Computed values

PBEsol gives La₅YSb₆ (C2/m, no. 12) a D(E) averaged from about 0.4 eV below to about 0.4 eV above EF of 0.210 states/eV per atom.
r²SCAN predicts that CsFe₂Bi₂ (I4/mmm, no. 139) has a formation energy of 0.08 eV/atom.
rMS-RPBEl gives NaBaTiBiO₆ (F-43m, no. 216) a volume of 13.7 Å³/atom.
PBEsol gives AlVNb₂O₈ (Cm, no. 8) (spins alternating (110) planes) (remark: doubtful: the gap is so narrow that the bands may be crossed or inverted) a calculated band-gap energy of 0.10 eV.
PBEsol predicts that HfTiMn₂Cu₈Ga₄ (I4/mmm, no. 139) has a formation energy of -0.13 eV/atom.
HSE06 predicts that Cs₂CaMgAg₂S₄ (C222, no. 21) has a volume of 30.2 Å³/atom.
SevenNet-l3i5 (machine-learned potential) gives K₆Fe₂O₅ (Cm, no. 8) (+1.6% uniaxial strain along [001], other dimensions held) an E_strained − E_unstrained of 0.675 meV atom⁻¹ and an axial stress under uniaxial loading (tensile positive) of 0.628 GPa.
BLYP predicts that Ti₂Ru₂CoCuAl₂ (P-4m2, no. 115) (P-4m2 order with 33% unlike pairs) (remark: doubtful: it includes the strain energy of another functional's geometry) has a relative energy taking the P-4m2 atomic ordering with 100% unlike-species pairs as zero of -27.39 meV atom⁻¹.